Simulation summary

r²SCAN run on Si2ON2 (space group Cmc21), fluorine atom occupying a nitrogen lattice site (F_N) finished: closest fluorine–silicon distance, charge state +2 = 1.77 Å, F off-site displacement, q = +2 = 0.26 Å, closest fluorine–silicon distance, charge state 0 = 1.62 Å, F off-site displacement, q = 0 = 1.49 Å, closest fluorine–silicon distance, charge state -1 = 1.80 Å, F off-site displacement, q = -1 = 1.70 Å
DD-RSH-CAM run on FeSi-type RuSi (space group P213), fluorine interstitial defect (F_i) (remark: this charge state isn't settled) finished: closest fluorine–silicon distance, charge state -1 = 1.67 Å
HSE06 run on C40 MoSi2, fluorine interstitial defect (F_i) finished: closest fluorine–silicon distance, charge state +1 = 1.75 Å, closest fluorine–silicon distance, charge state -1 = 1.68 Å
DD-RSH-CAM run on GeSi3 (space group P-4m2), F on Ge's site, an ordered alloy finished: closest fluorine–silicon distance, charge state +1 = 1.64 Å, F off-site displacement, q = +1 = 1.18 Å, closest fluorine–silicon distance, charge state 0 = 1.59 Å, F off-site displacement, q = 0 = 1.13 Å, closest fluorine–silicon distance, charge state -1 = 1.60 Å, F off-site displacement, q = -1 = 1.15 Å